trigonal VHfNbC3 (No. 156) was studied in DFT-r2SCAN, where its near-Fermi-level density of states (DOS, window half-width ≈ 0.2 eV) equals 0.276 states/eV per atom.
tetragonal CaAu2GaGe (No. 129) was studied in DFT-r2SCAN, where its near-Fermi-level density of states (DOS, window half-width ≈ 0.2 eV) equals 0.381 states/eV per atom.
Within BLYP, the (001) surface plane of monoclinic Ca2Ir2GaAl (No. 15) (d_slab = 4.2 Å) (remark: doubtful) is found to have a near-Fermi-level density of states (DOS, window half-width ≈ 0.2 eV) of 0.416 states/eV per atom.
Within DFT-PBEsol, the (110) surface plane of orthorhombic Ti3AlO (No. 63) (d_slab = 5.8 Å) is found to have a near-Fermi-level density of states (DOS, window half-width ≈ 0.2 eV) of 1.092 states/eV per atom.
Within DFT-PBEsol, the (010) surface plane of monoclinic La6GeSe5 (No. 12) (d_slab = 12.8 Å) is found to have a near-Fermi-level density of states (DOS, window half-width ≈ 0.2 eV) of 0.554 states/eV per atom.
Within DFT-r2SCAN, the (010) surface of NbRu4CuAl4 (Amm2) (4.2 Å film) is found to have a near-Fermi-level density of states (DOS, window half-width ≈ 0.2 eV) of 0.619 states/eV per atom.
The (001) surface plane of monoclinic Au5In2 (No. 15) (d_slab = 15.0 Å) was studied in DFT-r2SCAN, where its near-Fermi-level density of states (DOS, window half-width ≈ 0.2 eV) equals 0.315 states/eV per atom.
Within DFT-r2SCAN, a (10-10) film of Ta2NbP3 (about 10 Å thick ({11-20} on the underlying hexagonal axes), with Mo for the outermost Ta) is found to have a near-Fermi-level density of states (DOS, window half-width ≈ 0.2 eV) of 0.596 states/eV per atom.
Within DFT-HSE06, the (100) surface plane of orthorhombic SrLa5Au6 (No. 65) (d_slab = 7.9 Å) is found to have a near-Fermi-level density of states (DOS, window half-width ≈ 0.2 eV) of 0.639 states/eV per atom.
Within DFT-PBEsol, the (001) surface plane of orthorhombic ZrCuSi (No. 62) (d_slab = 7.2 Å) is found to have a near-Fermi-level density of states (DOS, window half-width ≈ 0.2 eV) of 0.848 states/eV per atom.
La3AgAl3Ge2 (P-62m) was studied in r2SCAN+SOC, where its near-Fermi-level density of states (DOS, window half-width ≈ 0.2 eV) equals 0.458 states/eV per atom.
The (110) surface plane of monoclinic WPt2Ni2 (No. 12) (d_slab = 9.5 Å) was studied in DFT-r2SCAN, where its near-Fermi-level density of states (DOS, window half-width ≈ 0.2 eV) equals 0.801 states/eV per atom.